DFT results

- gamma′-Cu₃Al, (101)-oriented top face, current lying in the (101) plane and normal to [010], single-crystalline, specularity p = 0, a axis shorter than b: r²SCAN + a Boltzmann size-effect model (remark: not checked against measurements; its bulk resistivity comes from a calculation that missed its lab check) resistivity at 295 K for a film thickness of 5 nm 12.0 μΩ-cm, resistivity at 295 K for a film thickness of 10 nm 8.33 μΩ-cm, resistivity at 295 K for a film thickness of 20 nm 6.32 μΩ-cm
- SrAg2Ge2 [I4/mmm], (001) top surface, current along [100], single crystal with fully diffuse surfaces: r²SCAN + a Boltzmann size-effect model (remark: not checked against measurements; its bulk resistivity comes from a calculation that missed its lab check) resistivity at 295 K for a film thickness of 5 nm 33.5 μΩ-cm, resistivity at 295 K for a film thickness of 10 nm 25.3 μΩ-cm, resistivity at 295 K for a film thickness of 20 nm 20.5 μΩ-cm
- D023 Al₃Zr [I4/mmm, no. 139], top-surface normal (100), J in the surface plane, J ⊥ [010], single crystal, specularity parameter 0, D0_23 type: r²SCAN + a Boltzmann size-effect model (remark: not checked against measurements; its bulk resistivity comes from a calculation that missed its lab check) resistivity at 295 K for a film thickness of 5 nm 41.8 μΩ-cm, resistivity at 295 K for a film thickness of 10 nm 30.9 μΩ-cm, resistivity at 295 K for a film thickness of 20 nm 24.1 μΩ-cm
- eta2-CuAl [C2/m], (110) top surface, current along [1-10], single crystal with fully diffuse surfaces: r²SCAN + a Boltzmann size-effect model (remark: not checked against measurements; its bulk resistivity comes from a calculation that missed its lab check) resistivity at 295 K for a film thickness of 5 nm 19.1 μΩ-cm, resistivity at 295 K for a film thickness of 10 nm 12.9 μΩ-cm, resistivity at 295 K for a film thickness of 20 nm 9.38 μΩ-cm
- Ni₂ZrAl [Fm3̄m, no. 225], monocrystalline with (001) top facet, current flow in the plane of that facet and normal to [110], zero surface specularity: RPBE + a Boltzmann size-effect model (remark: not checked against measurements; its bulk resistivity comes from a calculation that missed its lab check; the lattice has imaginary phonons at 295 K in one or more functionals) resistivity at 295 K for a film thickness of 5 nm 64.2 μΩ-cm, resistivity at 295 K for a film thickness of 10 nm 61.7 μΩ-cm, resistivity at 295 K for a film thickness of 20 nm 60.5 μΩ-cm
- AlB2-type MgB₂ [P6/mmm, no. 191], (101̄0) surface orientation, [1̄21̄0] transport direction, no grain boundaries, purely diffuse surface scattering: r²SCAN + a Boltzmann size-effect model (remark: not checked against measurements; its bulk resistivity comes from a calculation that missed its lab check) resistivity at 295 K for a film thickness of 5 nm 14.4 μΩ-cm, resistivity at 295 K for a film thickness of 10 nm 10.9 μΩ-cm, resistivity at 295 K for a film thickness of 20 nm 8.71 μΩ-cm
- D022 TaPd₃, grain-boundary-free, perfectly rough surfaces (p = 0), orientationally averaged: PBEsol + a Boltzmann size-effect model (remark: not checked against measurements; its bulk resistivity comes from a calculation that missed its lab check) resistivity at 295 K for a film thickness of 5 nm 23.8 μΩ-cm, resistivity at 295 K for a film thickness of 10 nm 17.0 μΩ-cm, resistivity at 295 K for a film thickness of 20 nm 13.3 μΩ-cm, resistivity at 295 K for a film thickness of 50 nm 11.0 μΩ-cm
- α-Pt₂Si, monocrystalline with (001) top facet, current flow in the plane of that facet and normal to [100], zero surface specularity: r²SCAN + a Boltzmann size-effect model (remark: not checked against measurements; its bulk resistivity comes from a calculation that missed its lab check) resistivity at 295 K for a film thickness of 5 nm 30.3 μΩ-cm, resistivity at 295 K for a film thickness of 10 nm 17.6 μΩ-cm, resistivity at 295 K for a film thickness of 20 nm 10.9 μΩ-cm
- NiAs-type IrSn, grain-boundary-free, perfectly rough surfaces (p = 0), orientationally averaged: r²SCAN + a Boltzmann size-effect model (remark: not checked against measurements; its bulk resistivity comes from a calculation that missed its lab check) resistivity at 295 K for a film thickness of 5 nm 21.9 μΩ-cm, resistivity at 295 K for a film thickness of 10 nm 16.4 μΩ-cm, resistivity at 295 K for a film thickness of 20 nm 13.4 μΩ-cm, resistivity at 295 K for a film thickness of 50 nm 11.6 μΩ-cm
- CaNi₂Si₂ [I4/mmm, no. 139], monocrystalline with (111) top facet, current flow in the plane of that facet and normal to [11̄0], zero surface specularity: r²SCAN + a Boltzmann size-effect model (remark: not checked against measurements; its bulk resistivity comes from a calculation that missed its lab check) resistivity at 295 K for a film thickness of 5 nm 22.2 μΩ-cm, resistivity at 295 K for a film thickness of 10 nm 17.0 μΩ-cm, resistivity at 295 K for a film thickness of 20 nm 14.4 μΩ-cm
- auricupride (Cu₃Au), grain-boundary-free, perfectly rough surfaces (p = 0), orientationally averaged: r²SCAN + a Boltzmann size-effect model (remark: not checked against measurements; its bulk resistivity comes from a calculation that missed its lab check) resistivity at 295 K for a film thickness of 5 nm 11.1 μΩ-cm, resistivity at 295 K for a film thickness of 10 nm 7.41 μΩ-cm, resistivity at 295 K for a film thickness of 20 nm 5.34 μΩ-cm, resistivity at 295 K for a film thickness of 50 nm 3.98 μΩ-cm
- body-centered cubic Mg, (111) surface orientation, [101̄] transport direction, no grain boundaries, purely diffuse surface scattering: r²SCAN + a Boltzmann size-effect model (remark: the phonons aren't converged; the lattice has imaginary phonons at 295 K in one or more functionals) resistivity at 295 K for a film thickness of 5 nm 14.2 μΩ-cm, resistivity at 295 K for a film thickness of 10 nm 10.4 μΩ-cm, resistivity at 295 K for a film thickness of 20 nm 8.22 μΩ-cm
- ScNi [Pm3̄m, no. 221], (001) surface orientation, [100] transport direction, no grain boundaries, purely diffuse surface scattering: r²SCAN + a Boltzmann size-effect model (remark: not checked against measurements; its bulk resistivity comes from a calculation that missed its lab check) resistivity at 295 K for a film thickness of 5 nm 12.0 μΩ-cm, resistivity at 295 K for a film thickness of 10 nm 10.3 μΩ-cm, resistivity at 295 K for a film thickness of 20 nm 9.30 μΩ-cm
- Cr3Si-type Mo₃Al, (001) surface orientation, [100] transport direction, no grain boundaries, purely diffuse surface scattering: r²SCAN + a Boltzmann size-effect model (remark: not checked against measurements; its bulk resistivity comes from a calculation that missed its lab check) resistivity at 295 K for a film thickness of 5 nm 41.8 μΩ-cm, resistivity at 295 K for a film thickness of 10 nm 31.1 μΩ-cm, resistivity at 295 K for a film thickness of 20 nm 25.7 μΩ-cm
- SrCu₂Si₂ [I4/mmm, no. 139], grain-boundary-free, perfectly rough surfaces (p = 0), orientationally averaged: RPBE + a Boltzmann size-effect model (remark: not checked against measurements; its bulk resistivity comes from a calculation that missed its lab check) resistivity at 295 K for a film thickness of 5 nm 23.1 μΩ-cm, resistivity at 295 K for a film thickness of 10 nm 17.2 μΩ-cm, resistivity at 295 K for a film thickness of 20 nm 13.9 μΩ-cm, resistivity at 295 K for a film thickness of 50 nm 12.0 μΩ-cm
- ZrNi2Al5 [I4/mmm], (001) top surface, current in that plane and perpendicular to [100], single crystal with fully diffuse surfaces: r²SCAN + a Boltzmann size-effect model (remark: not checked against measurements; its bulk resistivity comes from a calculation that missed its lab check) resistivity at 295 K for a film thickness of 5 nm 21.5 μΩ-cm, resistivity at 295 K for a film thickness of 10 nm 16.5 μΩ-cm, resistivity at 295 K for a film thickness of 20 nm 13.7 μΩ-cm